Simulation summary

formula & symmetry & case & theory & result \\
\hline
Ba3SrTa2O9 & P-3m1 & H substituting for O (6-fold site), 1 in 27 & DFT-HSE06 & calculated largest gap near E_F 4.821 eV; calculated energy gap between occupied and unoccupied states 0.000 eV \\
Cr2ScTe4 & C2/m, #12 & - & SevenNet-0 (machine-learned potential) & lowest zone-center optical phonon frequency (negative if imaginary) 60.46 cm^-1 \\